DFT results

| formula | space group | system | method | calculated smallest direct gap [eV] | expt. |
|---|---|---|---|---|---|
| wurtzite SiC(10$\bar{1}$0) | - | H-terminated 21.4 Å slab | HSE06@PBE | 3.840 | bulk SiC (3C, F-43m): smallest direct gap 6.0 eV (298 K) |
| InAl$_2$PAs$_2$(010) | Cm | d$_{slab}$ = 4.1 Å | HSE06@PBE | 2.663 | - |